First-principles data

compound; space group; system; theory; result; measured
WS3 (tungsten(VI) sulfide); P6/mmm, hexagonal; -; GGA-PBE; "density 4.151 g/cm³; mean distance to the nearest neighbour 2.346 Å; lattice constant a 9.106 Å; lattice constant c 4.680 Å; mean distance from the S site to its 2 nearest neighbours 2.348 Å"; -
ordered Cd0.5Zn0.5Te; P3m1, trigonal; -; GGA-PBEsol; "density 5.846 g/cm³; mean distance to the nearest neighbour 2.673 Å; lattice constant a 4.410 Å; lattice constant c 7.302 Å; mean distance from the Te site to its 4 nearest neighbours 2.716 Å"; -
ordered Sc0.8Ga0.2N; R-3m, rhombohedral; -; GGA-PBEsol; "density 4.899 g/cm³; mean distance to the nearest neighbour 2.206 Å; lattice constant a 3.143 Å; lattice constant c 38.00 Å; mean distance from the Ga site to its 6 nearest neighbours 2.163 Å"; -
Ta3Sn; Pm-3n, cubic; -; GGA-PBEsol; "density 15.07 g/cm³; mean distance to the nearest neighbour 2.709 Å; lattice constant a 5.263 Å; mean distance from the Ta site to its 14 nearest neighbours 3.058 Å"; a = 5.276 Å (A15)
ZrPtS4; C2/m, monoclinic; -; PBE+D3(BJ); "density 5.652 g/cm³; mean distance to the nearest neighbour 2.443 Å; lattice constant a 11.42 Å; lattice constant b 13.89 Å; lattice constant c 8.324 Å; β of the conventional cell 132.5 °"; -
Sc2Sb2SeTe5; Cm; -; GGA-PBEsol; "density 5.890 g/cm³; mean distance to the nearest neighbour 2.846 Å; lattice constant a 20.21 Å; lattice constant b 4.109 Å; lattice constant c 7.180 Å; β of the conventional cell 96.69 °"; -
SiSn; R-3m; -; GGA-PBEsol; "density 4.568 g/cm³; mean distance to the nearest neighbour 2.539 Å; lattice constant a 4.175 Å; lattice constant c 21.21 Å; mean distance from the Sn site to its 4 nearest neighbours 2.688 Å"; -
InGa3Al2N6; P3m1, trigonal; -; GGA-PBEsol; "density 5.455 g/cm³; mean distance to the nearest neighbour 1.934 Å; lattice constant a 3.204 Å; lattice constant c 15.82 Å; mean distance from the N site to its 4 nearest neighbours 1.969 Å"; -
WMoS6; Cmmm; -; GGA-PBE; "density 3.488 g/cm³; mean distance to the nearest neighbour 2.318 Å; lattice constant a 9.117 Å; lattice constant b 15.84 Å; lattice constant c 9.341 Å; mean distance from the S site to its 2 nearest neighbours 2.349 Å"; -
BaSrSnPbO6; Pmm2, orthorhombic; -; GGA-PBE; "density 7.072 g/cm³; mean distance to the nearest neighbour 2.230 Å; lattice constant a 5.974 Å; lattice constant b 5.988 Å; lattice constant c 4.246 Å; mean distance from the Sn site to its 5 nearest neighbours 2.070 Å"; -
TiSSe; C2/m; -; PBE+D3(BJ); "density 4.537 g/cm³; mean distance to the nearest neighbour 2.452 Å; lattice constant a 12.86 Å; lattice constant b 3.411 Å; lattice constant c 5.919 Å; β of the conventional cell 116.4 °"; -
ZnAl2Se4 (zinc aluminum selenide); Aem2, orthorhombic; -; GGA-PBE; "density 4.146 g/cm³; mean distance to the nearest neighbour 2.414 Å; lattice constant a 7.967 Å; lattice constant b 7.945 Å; lattice constant c 11.01 Å"; ZnAl2Se4 (I-4): density = 4.37 g/cm³ (direct experimental density, not x-ray)
YScFe4; F-43m, cubic; -1% biaxial strain in the (001) plane; GGA-PBEsol; "density 7.023 g/cm³; mean distance to the nearest neighbour 2.580 Å; shortest distance from Fe to its first shell of neighbours 2.433 Å; longest distance from Fe to its first shell of neighbours 2.478 Å; strain normal to the (001) plane 1.048 %"; -
VCuCl2F; P2/m, monoclinic; -; GGA-PBEsol; "density 4.045 g/cm³; mean distance to the nearest neighbour 2.210 Å; lattice constant a 3.950 Å; lattice constant b 3.300 Å; lattice constant c 6.654 Å; β of the conventional cell 104.6 °"; -
In3AlP4; R3m; -; GGA-PBE; "density 4.127 g/cm³; mean distance to the nearest neighbour 2.497 Å; lattice constant a 4.128 Å; lattice constant c 40.51 Å; mean distance from the P site to its first shell of neighbours 2.526 Å"; -
ScInAl2O6; R32, rhombohedral; R32 order with 100% unlike pairs; GGA-PBEsol; "density 4.981 g/cm³; mean distance to the nearest neighbour 1.963 Å; lattice constant a 5.133 Å; lattice constant c 27.16 Å"; -
Ti2V2WMo; C2/m; -; GGA-PBE; "density 8.261 g/cm³; mean distance to the nearest neighbour 2.694 Å; lattice constant a 8.781 Å; lattice constant b 5.119 Å; lattice constant c 5.190 Å; β of the conventional cell 124.6 °"; -
MnCrB7C; Pm, monoclinic; -; GGA-PBEsol; "density 4.575 g/cm³; mean distance to the nearest neighbour 1.761 Å; lattice constant a 4.638 Å; lattice constant b 2.859 Å; lattice constant c 5.328 Å; β of the conventional cell 90.22 °"; -
ScAlBi2; R3m; -; GGA-PBE; "density 5.683 g/cm³; mean distance to the nearest neighbour 2.814 Å; lattice constant a 4.590 Å; lattice constant c 23.53 Å; mean distance from the Bi site to its 4 nearest neighbours 2.857 Å"; -
ordered ReS1.5Te0.5; P3m1, trigonal; -; PBE+D3(BJ); "density 8.855 g/cm³; mean distance to the nearest neighbour 2.445 Å; lattice constant a 3.227 Å; lattice constant c 12.40 Å; mean distance from the Re site to its 6 nearest neighbours 2.483 Å"; -
MnSi2 (manganese disilicide); I4/mcm, tetragonal; -; GGA-PBE; "density 4.903 g/cm³; mean distance to the nearest neighbour 2.411 Å; lattice constant a 5.683 Å; lattice constant c 4.660 Å; mean distance from the Si site to its 15 nearest neighbours 2.779 Å"; MnSi2 (phase not stated): density = 5.24 g/cm³ (286 K)
HfZrO4; I41/a; -; GGA-PBE; "density 8.111 g/cm³; mean distance to the nearest neighbour 2.065 Å; lattice constant a 5.099 Å; lattice constant c 10.51 Å; shortest distance from Zr to another atom 2.082 Å"; -
PbTaCSn; P3m1; -; GGA-PBE; "density 9.753 g/cm³; mean distance to the nearest neighbour 2.339 Å; lattice constant a 3.388 Å; mean distance from the Ta site to its first shell of neighbours 1.962 Å"; -
Au3Se2; P4mm, tetragonal; -; GGA-PBEsol; "density 12.05 g/cm³; mean distance to the nearest neighbour 2.649 Å; lattice constant a 4.052 Å; lattice constant c 6.285 Å; mean distance from the Au site to its first shell of neighbours 2.849 Å"; -
ZnS (zinc monosulfide); Fm-3m, cubic; at 12 GPa; GGA-PBEsol; "density 5.635 g/cm³; mean distance to the nearest neighbour 2.431 Å; shortest distance from Zn to another atom 2.431 Å"; ZnS (phase not stated) at ambient pressure: density = 4.09 g/cm³ (298 K, CVD)
NiCu; Cmmm; -; GGA-PBEsol; "density 9.383 g/cm³; mean distance to the nearest neighbour 2.417 Å; lattice constant a 2.574 Å; lattice constant b 4.092 Å; lattice constant c 4.107 Å; shortest distance from Ni to another atom 2.417 Å"; -
Ta2MoLi; Fm-3m; -; GGA-PBEsol; "density 12.14 g/cm³; mean distance to the nearest neighbour 2.743 Å; lattice constant a 6.335 Å; mean distance from the Li site to its 8 nearest neighbours 2.743 Å"; -
ZrSe2 (zirconium(IV) selenide); Fm-3m, cubic; -; r²SCAN; "density 5.799 g/cm³; mean distance to the nearest neighbour 2.851 Å; lattice constant a 6.584 Å; mean distance from the Se site to its 4 nearest neighbours 2.851 Å"; ZrSe2 (hexagonal, P-3m1): density = 5.48 g/cm³
Pb2CGe; P3m1, trigonal; -; GGA-PBE; "density 8.059 g/cm³; mean distance to the nearest neighbour 2.447 Å; lattice constant a 4.104 Å; lattice constant c 7.052 Å; mean distance from the Pb site to its first shell of neighbours 2.421 Å"; -
Nb5P6; P6_3/mcm, hexagonal; -; r²SCAN; "density 5.771 g/cm³; mean distance to the nearest neighbour 2.506 Å; lattice constant a 6.081 Å; lattice constant c 11.69 Å; mean distance from the P site to its 6 nearest neighbours 2.602 Å"; -
ordered Al0.25Ga0.75P; P-43m, cubic; -1.5% biaxial strain in the (001) plane; GGA-PBEsol; "density 3.764 g/cm³; mean distance to the nearest neighbour 2.345 Å; shortest distance from P to its first shell of neighbours 2.344 Å; longest distance from P to its first shell of neighbours 2.348 Å; strain normal to the (001) plane 1.372 %"; -
Ga2NAs; P-4m2; -; GGA-PBEsol; "density 5.780 g/cm³; mean distance to the nearest neighbour 2.134 Å; lattice constant a 3.597 Å; lattice constant c 5.072 Å; mean distance from the N site to its 4 nearest neighbours 2.057 Å"; -